First-principles data

## amorphous In-Ga-Zn oxide (In:Ga:Zn = 3:1:2), O atom (neighbours Zn at 1.91 Å (which has 4 O), Zn at 1.92 Å (4 O), In at 2.07 Å (5 O)), defect-free, quenched sample 5
r2SCAN results
remark: not checked against measurements; a learned potential made the glass
initial-state O 1s binding energy relative to the average for oxygen in the defect-free film: -0.33 eV

## adsorbed cyclo[CH2CH2CH2CH2CHCH] on the Si-terminated tetragonal WSi2(112) surface
rev-vdW-DF2 results
remark: this method missed its lab check on binding energies
harmonic free energy of adsorption at 10 Pa and 200 °C: 0.03 eV
harmonic free energy of adsorption at 10 Pa and 300 °C: 0.31 eV
harmonic free energy of adsorption at 10 Pa and 400 °C: 0.59 eV

## Hf0.5Zr0.5O2 (polar orthorhombic, Pca2_1) co-doped with La on 6.25% and Y on 6.25% of cation sites, with charge-compensating vacancies on 3.12% of the O sublattice, σ = 0, Hf14Zr14La2Y2O62 SQS (one configuration), lowest path found for P reversal of 32 f.u., no constraint on the path
HSE06 on r2SCAN+rVV10 geometries results
remark: the saddle is unconfirmed
theoretical bandgap energy (at the transition state): 4.8 eV

## a-InGaZnO (In:Ga:Zn = 1:3:2), O atom (bonded to 1 In, 1 Ga and 2 Zn; 2.45 Å from the defect) at an O vacancy holding one H (charge -1; as H on metal; the missing O was bonded to 3 Ga and 1 Zn; nearest metals Ga at 2.0 Å, Ga at 2.2 Å, Ga at 2.4 Å, Zn at 2.4 Å and Ga at 3.0 Å)
r2SCAN results
remark: not checked against measurements; a learned potential made the glass; it may ionize in a larger cell; metals trap two of the electrons, and in HSE06 such forms are almost never as stable as charge +1; includes a lasting rearrangement of the glass; without the cell's charged background, about 0.2 eV higher per unit of positive charge; with the core hole its sign may differ
initial-state O 1s binding energy relative to the average for oxygen in the defect-free film: -0.37 eV
initial-state ΔBE(O 1s) vs. the same atom without the defect: -0.34 eV